ordered Hf0.5Zr0.5O2 [Pc], Y_Zr, net magnetization 2 μB (q = +1), 1 μB (q = 0); HISS (remark: the same atoms are lower as another defect; such values missed their lab check); E(q = +1, Req of q = 0) − E(q = +1, Req of q = +1): 1.29 eV; Huang–Rhys factor in charge state +1, starting from the geometry of charge state 0: 36; ħΩ (charge +1, +1/0 configuration coordinate): 31 meV; E(q = 0, Req of q = +1) − E(q = 0, Req of q = 0): 1.39 eV; Huang–Rhys factor in charge state 0, starting from the geometry of charge state +1: 37; ħΩ (charge 0, +1/0 configuration coordinate): 33 meV
rutile germanium(IV) oxide [P4_2/mnm], N_O–N_O, charge -1, spin 1/2, about C1 symmetry, nucleus: Ge with 2 N at 1.83 to 1.91 Å and 4 O at 1.89 to 2.00 Å, 1.91 Å from the atom with the most spin; PBEsol on HSE06 geometries; nuclear quadrupole coupling constant CQ of ⁷³Ge: -32.2 MHz; Voronoi spin population of the atom: -0.008 electrons
ZB gallium monoarsenide, Mo_i, most stable configuration on the diffusion path; DFT-r2SCAN (remark: this method missed its lab check); relaxation volume (charge state +2, electron reservoir at the VBM): 13.7 Å3; relaxation volume in charge state +2 with the Fermi level at the conduction band minimum: 49.2 Å3
cubic Sc2O3 [Ia-3], N on O's site next to N on O's site, charge +2, C2 symmetry; HSE06 at r2SCAN's lattice; N-N bond distance at the defect site: 1.260 Å
Cl-modified Mo(100) (2.5 Cl nm⁻² added to the bare surface), recoil ejection of Cl from the surface, Cl recoil perpendicular to and away from the surface, outermost site, 2 Cl–Mo surface bonds, cell area 0.79 nm², 0 K; r2SCAN molecular dynamics (remark: not checked against measurements; the fragment may still share charge with the slab where its flight was stopped); estimated residual outward kinetic energy of Cl after escape, for a recoil energy of 4.989 eV: 0.17 eV
bixbyite diindium trioxide [Ia-3], Mo_In, charge state +2, total spin 1/2, In site with CN = 6 (avg. In–O 2.19 Å), point group ≈ C2; PBEsol on HSE06 geometries; total net spin on indium atoms: 0.11 electrons; total net spin on molybdenum atoms: 0.63 electrons; total net spin on oxygen atoms: 0.26 electrons
the reaction Ru(cyclo[C(C(CH3)2)CHCHC(CH3)CHCH])(chd)* → Ru(chd)* + cyclo[C(C(CH3)2)CHCHC(CH3)CHCH]* on Ru(10-11), chd: 1,3-cyclohexadiene; rev-vdW-DF2 (remark: the saddle has no imaginary mode on a rigid slab; the barrier may be too low, as DFT didn't follow the whole path); net Bader charge on the adsorbate in the activated complex: -0.80 e; E_ZPE(TS) − E_ZPE(IS): -0.04 eV
O_i near the interfaces of the HfO2/SiO2/Si(110) stack, in a-SiO2 at a distance of 1.1 Å from interface 1, where the upper Si(110) surface meets SiO2, attached to 2 Si when q = 0 and 2 Si when q = -2; DFT-HSE06 (remark: one site in one model; the defect moves or rebonds away from this site); total spin magnetic moment (q = 0): 0.00 μ_B; minimum bond length at the O atom (O–Si bond), charge state 0: 1.609 Å; intrinsic atomic orbital (IAO) partial charge of O in charge state 0: -0.88 e
zinc-blende-type ZnO alloyed with Hf, with cation-site fractions of 4.17% Hf and 4.17% compensating vacancies, zero stress, one Zn44Hf2O48 special quasirandom structure (SQS); r2SCAN+rVV10 (remark: not checked against measurements); unit-cell dimension a: 4.533 Å
the reaction hfac* → CF3C(O)CC(CF3)O* + H* on Al/Cu-terminated θ-CuAl2(101), hfac: hexafluoroacetylacetonate; optB88-vdW//rev-vdW-DF2 (remark: the same calculation in rev-vdW-DF2 missed its lab check; the surface itself rearranges); reaction barrier measured from the adsorbed reactant: 1.63 eV
interstitial hydrogen in amorphous indium yttrium oxide (In:Y = 5:1), charge +1, hydroxyl O bonded to In at 2.21, 2.34 and 2.48 Å, next O at 1.92 Å from H; DFT-r2SCAN (remark: a learned potential made the glass; this method's wavenumbers just missed their lab check); harmonic O–H stretch wavenumber: 3358 cm-1; d_O-H: 0.984 Å; Bader atomic charge of H: 0.57 e
copper [Fm-3m], cleavage through a sheet of interstitial He in the (100) plane, He coverage 3.92 atoms nm⁻² or 1 per 4 primitive 1×1 cells of the plane, no net cell charge, cut through a 1.79 Å interlayer gap, He embedded in the bulk before separation; DFT-r2SCAN; q_Bader(He): -0.11 e; closest He-Cu contact: 1.819 Å; out-of-plane expansion at the sheet: 0.41 Å
HfO2 [Pca21], N on O's site, on the O site with 3 Hf neighbours at a mean 2.10 Å, net spin 0 μB at charge +1 and 1 μB at charge 0; DFT-r2SCAN (remark: a lower electronic state was found; the carrier changes its orbital on the way; one vibration describes it poorly; from an extrapolated curve; such barriers missed their lab check, and real ones can be far lower); classical electron capture barrier at charge +1 from the configuration coordinate diagram: 0.00 eV
CH3CHCH2 on η2-CuAl(001) with mixed Al/Cu termination (cell axes ordered b < c < a); detailed balance with unit sticking on rev-vdW-DF2 (remark: this method missed its lab check on binding energies); base-10 logarithm of the desorption rate constant in s⁻¹ at 200 °C: 4.5; base-10 logarithm of the desorption rate constant in s⁻¹ at 300 °C: 6.8; base-10 logarithm of the desorption rate constant in s⁻¹ at 400 °C: 8.3
interstitial C near the interface of Al2O3 on 4H-SiC(0001), 4.0 Å into the amorphous Al2O3 from interface 2, the C face, (000-1), of 4H-SiC against Al2O3, bonded to 1 Al + 2 O at charge +2, bonded to 5 Al at charge -4; TASK (remark: one site in one model; shallow levels aren't counted; includes a wider rearrangement of the stack; the defect moves or rebonds away from this site; its depth differs with its charge); equilibrium charge state for EF = E_VBM of 4H-SiC: 2 e; stable charge state at the CBM of 4H-SiC: -4 e
γ-InSe (R3m) with 6.25 % of the In atoms substituted by Cd, i.e. 1.1×10²¹ Cd per cm³, bulk layered host, neutral dopants in periodic supercell geometry at the site neighboring 3 Se and 1 In (bottom half of the layer in z), lattice held at undoped r2SCAN+rVV10 values, site sym. 3m, w/o SOC; HSE06 on r2SCAN+rVV10 geometries (remark: this method missed its lab check; another form is close in energy, and other methods may prefer it); band-filling shift of the absorption edge for as many holes in the rigid bands of the dopant-free host: 0.926 eV; m_opt (pristine host, rigid-band model, equal hole density): 0.640 m0; bare plasma frequency ωp of the pristine host under rigid-band p-type doping to the same carrier density: 1.51 eV
In-doped wurtzite GaN with In on 8.33% of cation sites, (0001) film with εxx = εyy = +1% in the film plane, one Ga44In4N48 SQS supercell, all dipoles reversed together via the layered hexagonal structure; r2SCAN+rVV10; volume per cation site at the transition state: 22.73 Å3; c/a ratio at the transition state: 1.545; calculated energy gap (at the transition state): 2.04 eV
V_O–N pair near the monoclinic HfO2(001)/amorphous SiO2 heterointerface, at a depth of 1.5 Å in monoclinic HfO2 from interface 1; HISS (remark: one site in one model; shallow levels aren't counted; the defect moves or rebonds away from this site; includes a wider rearrangement of the stack; a more oxidized form may be more stable); lowest-energy charge state with the Fermi level at the valence-band maximum of monoclinic HfO2: 5 e; stable charge state for a Fermi level at the conduction band bottom of monoclinic HfO2: -1 e
RhH(CO)4 adsorbed on CO-precovered Rh(111) with 6.0 CO per nm², simulation cell of 1.01 nm² in the surface plane; RPBE//rev-vdW-DF2 (remark: the same calculation in rev-vdW-DF2 missed its lab check on clean surfaces; a ligand is bound by another atom than usual; an adsorbed state may be short-lived; it may split as it lands; a bond is so stretched that an adsorbate may be little more than its pieces; it binds differently on the clean surface); weakening of adsorption relative to the clean surface (positive if weaker): 0.96 eV
transition state of the gas-phase protolysis YCp3 + N2H4 → Y(NH2NH)Cp2 + CpH, along the singlet reaction coordinate; ωB97X-D3(BJ); bond-forming H···C distance: 1.31 Å; Mayer bond order of the incipient H···C bond: 0.57
amorphous InGaO_x (In/Ga = 1/2), Ga atom (bonded to 4 O; 3.71 Å from the defect) at an O vacancy (charge 0; the missing O was bonded to 2 In and 1 Ga; nearest metals Ga at 1.5 Å, In at 1.8 Å, In at 2.3 Å, Ga at 3.4 Å and Ga at 3.4 Å); HSE06 on r2SCAN geometries (remark: such values missed their lab check; a learned potential made the glass); C_Q(⁷¹Ga): 23.1 MHz
amorphous Ga2O3 (a-Ga2O3), O atom (bonded to 3 Ga; 3.46 Å from the defect) (the higher in shift of 2 such) at interstitial H (charge +1; as a hydroxyl; nearest metals Ga at 2.3 Å, Ga at 2.3 Å, Ga at 2.5 Å, Ga at 2.5 Å and Ga at 3.1 Å); DFT-r2SCAN (remark: not checked against measurements; a learned potential made the glass; without the cell's charged background, about 0.2 eV higher per unit of positive charge; with the core hole its sign may differ); O 1s BE shift (initial state only) vs. mean O BE of the defect-free film: 0.72 eV; initial-state ΔBE(O 1s) vs. the same atom without the defect: -0.07 eV
ScAl [Pm-3m], S migration by the interstitial mechanism, under 1 bar of S2, as if the solution stayed dilute and no compound formed; PBEsol + harmonic transition-state theory on rescaled r2SCAN geometries and vibrations (remark: not checked against measurements; the whole cell distorts at a saddle, so it may depend much on the cell's size; beyond the dilute limit, so only a formal value); log10 permeability in atoms/(m·s) at 100 °C: 20.4; log10 permeability in atoms/(m·s) at 400 °C: 19.2; log10 permeability in atoms/(m·s) at 800 °C: 18.7
Si(111), with one F on each top Si atom, after adsorbing 6.9 F per nm², removal of one surface atom as SiF2(g), 1.15 nm² cell; r2SCAN+rVV10 (remark: not checked against measurements; a rebuilt layer, which a real surface needn't reach; an upper bound); lowest removal energy found among the sites, with any ligands supplied by the surface: 2.24 eV